DFT results

Formula & Case & Theory & Remark & Result \\
\hline
amorphous Ga-Zn-O with Ga:Zn = 1:5 & Zn atom (bonded to 4 O at 1.96 to 2.06 Å) (the highest in coupling of 3 such), non-defective cell, melt-quench realization 4 & LAK on r2SCAN geometries & such values missed their lab check; a learned potential made the glass & quadrupole coupling C_Q of ⁶⁷Zn 22.8 MHz \\
amorphous In-Zn-O with In:Zn = 1:5 & Zn atom (bonded to 4 O; 3.76 Å from the defect) at interstitial H (charge -1; as a hydroxyl; nearest metals Zn at 2.4 Å, Zn at 2.5 Å, Zn at 2.7 Å, Zn at 2.8 Å and Zn at 2.8 Å) & LAK on r2SCAN geometries & such values missed their lab check; a learned potential made the glass; it may ionize in a larger cell; metals trap two of the electrons, and in HSE06 such forms are almost never as stable as charge +1 & quadrupole coupling C_Q of ⁶⁷Zn -27.9 MHz \\
amorphous Ga-Zn-O with Ga:Zn = 2:1 & Zn atom (bonded to 4 O; to 3 O without the defect; 3.77 Å from the defect) at an O vacancy holding one H (charge -1; as H on metal; the missing O was bonded to 2 Ga and 1 Zn; nearest metals Ga at 1.4 Å, Zn at 1.8 Å, Ga at 2.2 Å, Ga at 3.1 Å and Ga at 3.2 Å) & DFT (r2SCAN) & such values missed their lab check; a learned potential made the glass; metals trap two of the electrons & quadrupole coupling C_Q of ⁶⁷Zn -27.9 MHz; field-gradient asymmetry η 0.40 \\
amorphous In-Ga-Zn-O (In:Ga:Zn = 1:3:6) & Zn atom (neighbours O at 1.93, 2.00 and 2.01 Å; H at 1.64 Å; nearest metal Zn at 2.93 Å; 1.64 Å from the defect) at an O vacancy holding one H (charge +1; as H on metal; the missing O was bonded to 4 Zn; nearest metals Zn at 1.8 Å, Zn at 2.1 Å, Zn at 2.7 Å, Zn at 2.8 Å and Ga at 3.5 Å) & DFT (r2SCAN) & such values missed their lab check; a learned potential made the glass & quadrupole coupling C_Q of ⁶⁷Zn -13.2 MHz; field-gradient asymmetry η 0.33 \\
amorphous Ga-Zn-O with Ga:Zn = 1:1 & Zn atom (bonded to 4 O; 3.06 Å from the defect) at interstitial H (charge -1; as a hydroxyl; nearest metals Zn at 2.4 Å, Ga at 2.5 Å, Ga at 2.6 Å, Zn at 2.6 Å and Ga at 2.9 Å) & DFT (r2SCAN) & such values missed their lab check; a learned potential made the glass; metals trap two of the electrons & quadrupole coupling C_Q of ⁶⁷Zn 16.6 MHz; field-gradient asymmetry η 0.76 \\
amorphous In-Zn-O with In:Zn = 1:2 & Zn atom (bonded to 6 O at 2.00 to 2.36 Å), non-defective cell, melt-quench realization 3 & LAK on r2SCAN geometries & such values missed their lab check; a learned potential made the glass; the sign means little, as η is near 1 & quadrupole coupling C_Q of ⁶⁷Zn 10.5 MHz \\
amorphous In-Zn-O with In:Zn = 1:3 & Zn atom (bonded to 4 O; 3.39 Å from the defect) at an O vacancy (charge 0; the missing O was bonded to 4 Zn; nearest metals Zn at 1.2 Å, Zn at 1.5 Å, Zn at 2.6 Å, Zn at 3.0 Å and Zn at 3.0 Å) & HSE06 on r2SCAN geometries & such values missed their lab check; a learned potential made the glass; it may ionize in a larger cell; includes a lasting rearrangement of the glass & quadrupole coupling C_Q of ⁶⁷Zn 14.6 MHz \\
amorphous Ga-Zn-O with Ga:Zn = 1:2 & Zn atom (bonded to 5 O; to 4 O without the defect; 3.94 Å from the defect) at an O vacancy (charge +2; the missing O was bonded to 1 Ga and 2 Zn; nearest metals Zn at 2.4 Å, Ga at 2.4 Å, Zn at 3.0 Å, Zn at 3.2 Å and Zn at 3.5 Å) & DFT (r2SCAN) & such values missed their lab check; a learned potential made the glass & quadrupole coupling C_Q of ⁶⁷Zn 25.2 MHz; field-gradient asymmetry η 0.67 \\